Calculated properties

compound & space group & system & theory & remark & result \\
\hline
Si-rich a-SiN:H (13% H) containing one added In atom & - & charge 0, mean over cells' lowest sites & PBEsol on r2SCAN geometries & not checked against measurements; the glass is a bond-switching model; charge or spin leaves the guest in some cells & dissolution energy relative to bulk In 1.65 eV; formation energy with μ_In set to the energy of an isolated In atom -1.08 eV \\
Rh & Fm$\bar{3}$m, no. 225 & B interstitial, most stable site, B next to 6 Rh, B taken from B2H6 with release of H2 & r²SCAN & this method missed its lab check on heats of solution & solution energy without ZPE correction -0.09 eV; ZPE-corrected solution energy -0.41 eV \\
InGaZnO$_{4}$ (amorphous) & - & one H2O molecule, at one cell's lowest site, centred 2.01 Å from the nearest atom of the undisturbed glass, closest contact H to O 1.46 Å & r2SCAN on r2SCAN+rVV10 geometries & not checked against measurements; a learned potential made the glass; for the intact gas, which may also react with the glass & gas insertion energy E$_{ins}$ (w.r.t. the free gas, negative for binding) -0.14 eV \\
WN & Pm$\bar{3}$m, no. 221 & Li at the W position, rich limits set by the pure elements or spontaneous vacancies, ignoring other compounds & r²SCAN & not checked against measurements & Li impurity formation energy in the W-rich limit, referenced to bulk Li 1.56 eV; Li impurity formation energy in the N-rich limit, referenced to bulk Li 0.60 eV \\
interstitial Cu in organosilicate glass (SiCOH) with a methyl-to-Si ratio of 1 & - & charge -1, Fermi level at mid-gap, mean over cells' lowest sites & PBEsol on r2SCAN geometries & not checked against measurements; the glass is a bond-switching model & dissolution energy relative to bulk Cu 3.82 eV; formation energy with μ_Cu set to the energy of an isolated Cu atom -0.26 eV \\
RuSi & Pm-3m & H trapped at a vacancy of Si, H next to 2 Ru and 2 Si, including the vacancy's formation, H taken from H2 gas, removed Si referred to the pure element & PBEsol on rescaled r2SCAN geometries & not checked against measurements & solution energy without ZPE correction 1.25 eV; dissolution energy with r2SCAN zero-point correction 1.30 eV \\
an extra Na atom in organosilicate glass (SiCOH) with CH2 as a quarter of its bridges & - & charge 0, mean over cells' lowest sites & r2SCAN+rVV10 on r2SCAN geometries & not checked against measurements; the glass is a bond-switching model; charge or spin leaves the guest in some cells & dissolution energy relative to bulk Na 0.62 eV; formation energy with μ_Na set to the energy of an isolated Na atom -0.51 eV \\
a-SiOCN (11 at.% H, Si$_{40}$O$_{40}$N$_{18}$C$_{10}$H$_{14}$ supercell) & - & one CO2 molecule, at one cell's lowest site, centred 3.1 Å from the nearest atom of the undisturbed glass, closest contact O to H 2.70 Å & PBE0-D3(BJ) on r2SCAN+rVV10 geometries & not checked against measurements; the glass is a bond-switching model; for the intact gas, which may also react with the glass & gas insertion energy E$_{ins}$ (w.r.t. the free gas, negative for binding) -0.57 eV \\
Sc$_{2}$O$_{3}$ (amorphous) & - & one H2O molecule, at one cell's lowest site, centred 1.58 Å from the nearest atom of the undisturbed glass, closest contact H to O 1.40 Å & PBE0-D3(BJ) on r2SCAN+rVV10 geometries & not checked against measurements; a learned potential made the glass; bonds of the glass change; for the intact gas, which may also react with the glass & gas insertion energy E$_{ins}$ (w.r.t. the free gas, negative for binding) -0.42 eV \\
an extra Mg atom in hydrogenated amorphous silicon carbide (SiC:H) with 42% H & - & charge +2, Fermi level at mid-gap, mean over cells' lowest sites & r2SCAN+rVV10 on r2SCAN geometries & not checked against measurements; the glass is a bond-switching model & dissolution energy relative to bulk Mg 2.73 eV; formation energy with μ_Mg set to the energy of an isolated Mg atom 0.91 eV \\
Ta & Im$\bar{3}$m, no. 229 & F bound to a monovacancy, F next to 5 Ta, including the vacancy's formation, F taken from HF with release of H2 & RPBE on rescaled r2SCAN geometries & not checked against measurements & solution energy without ZPE correction 2.62 eV; dissolution energy with r2SCAN zero-point correction 2.56 eV \\
TiSi2 & Fddd & C trapped at a vacancy of Si, C next to 3 Si and 1 Ti, including the vacancy's formation, C taken from diamond, removed Si referred to the pure element & r2SCAN+rVV10 on rescaled r2SCAN geometries & not checked against measurements & solution energy without ZPE correction 3.05 eV \\